r²SCAN+rVV10//rev-vdW-DF2 gives the elementary step CH3CH2OH* → CH3CH2O* + H* on Cl-covered Mo(110) with 8.9 preadsorbed Cl atoms per nm² (1.12 nm² of surface per periodic cell) (remark: the same calculation in rev-vdW-DF2 missed its lab check on clean surfaces' barriers; it binds differently on the clean surface) an energy of the transition state less that on the clean surface, both relative to the gas of 1.16 eV. r²SCAN+rVV10 on r²SCAN geometries predicts that an extra Ir atom in amorphous Zr2Al2O7 (mean over cells' lowest sites) (remark: not checked against measurements; a learned potential made the glass) has a transition level above valence band (+3/+1) of 1.53 eV and a transition level above valence band (+1/-1) of 2.89 eV. HSE06 hybrid DFT gives a nearest-neighbor N_{O}–O_{N} pair in disilicon dinitride oxide (Cmc2_1, no. 36) (charge -1, spin 1/2, about C1 symmetry, nucleus: O with 2 Si at 1.61 to 1.63 Å, 1.61 Å from the atom with the most spin) (remark: this charge is never the stable one) a principal ¹⁷O hyperfine value (smallest in size) of -20.8 MHz, a principal ¹⁷O hyperfine value (middle in size) of -22.0 MHz, a principal ¹⁷O hyperfine value (largest in size) of -65.4 MHz and a core-polarization part of the isotropic ¹⁷O hyperfine coupling of 11.4 MHz. DD-PBE0 on HSE06 geometries gives the point defect W_{C} in diamond (carbon) (charge +1, spin 1/2, about D2d symmetry, nucleus: C with 4 C at 1.52 to 1.54 Å, 5.06 Å from the atom with the most spin, mean of 8 alike) an isotropic ¹³C hyperfine coupling a of 1.43 MHz, an axial ¹³C hyperfine coupling b (A∥ = a + 2b) of 0.17 MHz and a net spin on the atom (in its Voronoi cell) of 0.001 electrons. HSE06 hybrid DFT gives an O vacancy near the interface of amorphous ZrO2 on amorphous SiO2 (0.6 Å into the amorphous ZrO2 from interface 2, at a site bonded to 1 Si + 2 Zr) (remark: one site in one model; this method missed its lab check) an isotropic Si-29 hyperfine coupling of the atom with the most spin (charge state +1) of -576.3 MHz. r²SCAN+rVV10 predicts that a bilayer of H-MoSTe (S-Mo-Te from the bottom) on H-MoSTe (Te-Mo-S from the bottom) with its upper layer shifted 5/12 of the cell's long diagonal from AbA AbA stacking (sites lettered from the bottom, anions in capitals, AbA BcB is at 1/3) (remark: not checked against measurements) has an energy relative to AbA BcB stacking of 10.14 meV per unit cell, an interlayer spacing between the facing atomic planes of 3.056 Å and an electrostatic potential step (vacuum above minus below) of -51.8 mV. PBE0-D3(BJ)//ωB97X-D3(BJ) predicts that gaseous Ni(Me-amd)2 (Me-amd: N,N'-dimethylacetamidinate) has an energy of the triplet relative to the singlet of 18.0 kJ/mol. DD-r²SCAN predicts that a vacancy of O next to a vacancy of O in HfZrO4 (Pc) (on the O site with 2 Hf + 1 Zr neighbours at a mean 2.11 Å and the O site with 2 Hf + 2 Zr neighbours at a mean 2.19 Å, net spin 0 μB at charge +2 and 1 μB at charge +1) (remark: a lower electronic state was found; the host also self-traps holes; such values missed their lab check) has an emission width at 0 K (hole capture at charge +1) of 0.49 eV.